According to PET-MAD-S 1.6 (machine-learned potential), GeHfN8Si4 (I-4, no. 82) (remark: doubtful: the cell and its end members may not have kept one structure) has an E_mix (ref. GeSi2N4 and HfSi2N4, both I-42d) of 59.29 meV atom⁻¹.